Computed values

1. reaction Ru(C6H6)(chd)* → Ru(cyclo[CH2CHCHCHCHCH])(C6H6)* + H* on Ru(0001) precovered with 7.5 CO per nm², 1.59 nm² cell, chd: 1,3-cyclohexadiene: harmonic transition-state theory on optB88-vdW//rev-vdW-DF2 (remark: the same calculation in rev-vdW-DF2 missed its lab check on clean surfaces' barriers; any barrier to entering the layer is left out; may be too fast, as any rise to the separated fragments isn't counted) log10 of the reaction probability per collision from the gas (300 °C, if the layer doesn't block it) 0.0
2. bond-breaking step RhF$_{6}$* → RhF$_{5}$* + fluorine adatom on rhodium (111) with a preadsorbed CO density of 7.9 nm⁻², 1.01 nm² cell: harmonic transition-state theory on RPBE//rev-vdW-DF2 (remark: any barrier to entering the layer is left out; may be too fast, as any rise to the separated fragments isn't counted) log10 of the reaction probability per collision from the gas (300 °C, if the layer doesn't block it) 0.0
3. the reaction SiH3N(CH3)2* → N(CH3)2* + SiH3* on Co/Si-terminated CoSi(100) precovered with 3.2 Me-amd per nm², 1.56 nm² cell, Me-amd: N,N'-dimethylacetamidinate: harmonic transition-state theory on optB88-vdW//rev-vdW-DF2 (remark: the same calculation in rev-vdW-DF2 missed its lab check on clean surfaces' barriers; the layer has a lower arrangement that the search missed; only an estimate, as no saddle converged; may be too fast, as any rise to the separated fragments isn't counted) log10 of the reaction probability per collision from the gas (300 °C, if the layer doesn't block it) -16.0
4. bond-breaking step Mo(CH$_{2}$CHCHCH$_{2}$)$_{3}$* → Mo(CH$_{2}$CHCHCH$_{2}$)$_{2}$(CH$_{2}$CHCCH$_{2}$)* + hydrogen adatom on molybdenum (110) with a preadsorbed CO density of 9.1 nm⁻², 1.75 nm² cell: harmonic transition-state theory on rev-vdW-DF2 (remark: this method missed its lab check on clean surfaces' barriers; any barrier to entering the layer is left out; may be too fast, as any rise to the separated fragments isn't counted) log10 of the reaction probability per collision from the gas (300 °C, if the layer doesn't block it) -4.0
5. the reaction SiH3CH3* → CH3* + SiH3* on Si-terminated TaSi2(10-12) precovered with 7.9 CH3O per nm², 1.53 nm² cell: harmonic transition-state theory on optB88-vdW//rev-vdW-DF2 (remark: the same calculation in rev-vdW-DF2 missed its lab check on clean surfaces' barriers; the layer has a lower arrangement that the search missed; the barrier may be too high, as the path starts above the reactants' lowest state; the surface itself rearranges; counts from the reactant's rearranged layer; the top may be too high, as its layer is in a higher form than the reactant's; the search may have missed a lower arrangement of the layer; may include a further rebuilding of the surface) log10 of the reaction probability per collision from the gas (300 °C, if the layer doesn't block it) -34.5
6. dissociation of adsorbed Al(N(CH$_{3}$)$_{2}$)2(EtCp) into Al(N(CH$_{3}$)$_{2}$)(EtCp) and N(CH$_{3}$)$_{2}$, both adsorbed, on Al-terminated NiAl(100): harmonic transition-state theory on RPBE//rev-vdW-DF2 log10 of the reaction probability per collision from the gas (300 °C) -0.9
7. SiH$_{3}$N(CH$_{3}$)$_{2}$* → SiH$_{2}$N(CH$_{3}$)$_{2}$* + H* on Co-precovered, Si-terminated CoSi$_{2}$(111) (5.4 Co/nm²), 1.12 nm² cell: harmonic transition-state theory on r2SCAN+rVV10//rev-vdW-DF2 (remark: the same calculation in rev-vdW-DF2 missed its lab check on clean surfaces' barriers; may include the slab's own magnetism; no saddle was found on the path; may be too fast, as any rise to the separated fragments isn't counted) log10 of the reaction probability per collision from the gas (300 °C) 0.0
8. IrCl(CO)$_{3}$* → Ir(CO)$_{3}$* + Cl* on Ir(111) precovered with 21.3 B/nm², 1.03 nm² cell: harmonic transition-state theory on optB88-vdW//rev-vdW-DF2 (remark: the same calculation in rev-vdW-DF2 missed its lab check on clean surfaces' barriers; the surface itself rearranges; the layer rearranges into a higher form than its reference, and a lower one may exist; the search may have missed a lower arrangement of the layer; no saddle, as the path falls straight to the products; may be too fast, as any rise to the separated fragments isn't counted) log10 of the reaction probability per collision from the gas (300 °C) 0.0
9. Cu(hfac)(cod)* → Cu(cyclo[CCH$_{2}$CH$_{2}$CHCHCH$_{2}$CH$_{2}$CH])(hfac)* + H* on θ-CuAl$_{2}$(001), Al-terminated, + 1.6 CH$_{3}$CH(CH$_{2}$)CH$_{3}$/nm², 1.83 nm² cell, cod: 1,5-cyclooctadiene, hfac: hexafluoroacetylacetonate: harmonic transition-state theory on optB88-vdW//rev-vdW-DF2 (remark: the same calculation in rev-vdW-DF2 missed its lab check on clean surfaces' barriers; the layer has a lower arrangement that the search missed; the barrier may be too high, as the path starts above the reactants' lowest state; the barrier may be too low, as DFT didn't follow the whole path; may be too fast, as any rise to the separated fragments isn't counted) log10 of the reaction probability per collision from the gas (300 °C, if the layer doesn't block it) 0.0
10. reaction Ti(CH$_{3}$CH(CH$_{3}$)O)4* → Ti(CH$_{3}$CH(CH$_{3}$)O)3* + CH$_{3}$CH(CH$_{3}$)O* on Si-terminated C54-TiSi$_{2}$(111) precovered with 7.7 Cl per nm², 1.82 nm² cell: harmonic transition-state theory on r2SCAN+rVV10//rev-vdW-DF2 (remark: the same calculation in rev-vdW-DF2 missed its lab check on clean surfaces' barriers; the surface itself rearranges; the layer rearranges into a higher form than its reference, and a lower one may exist; may include a further rebuilding of the surface; any barrier to entering the layer is left out; may be too fast, as any rise to the separated fragments isn't counted) log10 of the reaction probability per collision from the gas (300 °C, if the layer doesn't block it) -12.6
11. dissociation of adsorbed WF$_{6}$ into adsorbed WF$_{5}$ and F on H-covered, Si-terminated tetragonal WSi$_{2}$(112) (7.2 H nm⁻²), 1.24 nm² cell: harmonic transition-state theory on rev-vdW-DF2 (remark: this method missed its lab check on clean surfaces' barriers; the layer rearranges into a higher form than its reference, and a lower one may exist; any barrier to entering the layer is left out; only an estimate, as no saddle converged; may be too fast, as any rise to the separated fragments isn't counted) log10 of the reaction probability per collision from the gas (300 °C, if the layer doesn't block it) -1.6
12. the reaction AlH3(N(CH3)3)* → AlH3* + N(CH3)3* on Al-terminated γ-TiAl(110) precovered with 3.7 N(CH3)2 per nm², 1.37 nm² cell: harmonic transition-state theory on r2SCAN+rVV10//rev-vdW-DF2 (remark: the same calculation in rev-vdW-DF2 missed its lab check on clean surfaces' barriers; the barrier may be far too high, as the path may not begin at the reactant's lowest pose; the layer rearranges into a higher form than its reference, and a lower one may exist; the barrier may be far too high, as the top wasn't joined to the reactant; no saddle, as the path falls straight to the products; the slab's lower magnetic state isn't used; may be too fast, as any rise to the separated fragments isn't counted) log10 of the reaction probability per collision from the gas (300 °C, if the layer doesn't block it) 0.0
13. reaction NiCp(NO)* → Ni(cyclo[CCHCHCHCH])(NO)* + H* on Ni-terminated δ-Ni2Si(100) (axes b < a < c) precovered with 3.8 Cl per nm², 1.05 nm² cell: harmonic transition-state theory on r2SCAN+rVV10//rev-vdW-DF2 (remark: the same calculation in rev-vdW-DF2 missed its lab check on clean surfaces' barriers; the layer rearranges into a higher form than its reference, and a lower one may exist; no saddle was found on the path; may be too fast, as any rise to the separated fragments isn't counted) log10 of the reaction probability per collision from the gas (300 °C, if the layer doesn't block it) 0.0
14. reaction SiH3CH3* → SiH2CH3* + H* on Si-terminated IrSi(011) (axes b < a < c) precovered with 4.4 PF3 per nm², 1.57 nm² cell: harmonic transition-state theory on r2SCAN+rVV10//rev-vdW-DF2 (remark: the same calculation in rev-vdW-DF2 missed its lab check on clean surfaces' barriers; any barrier to entering the layer is left out) log10 of the reaction probability per collision from the gas (300 °C, if the layer doesn't block it) -2.5
15. CH$_{3}$CHCH$_{2}$(ads) → CH$_{2}$CHCH$_{2}$(ads) + H(ads) on Si-terminated PtSi(011), axes b < a < c, at an Si precoverage of 15.8 nm⁻², 1.58 nm² cell: harmonic transition-state theory on optB88-vdW//rev-vdW-DF2 (remark: the same calculation in rev-vdW-DF2 missed its lab check on clean surfaces' barriers; the barrier may be too high, as the path starts above the reactants' lowest state; the surface itself rearranges; the search may have missed a lower arrangement of the layer) log10 of the reaction probability per collision from the gas (300 °C) -3.5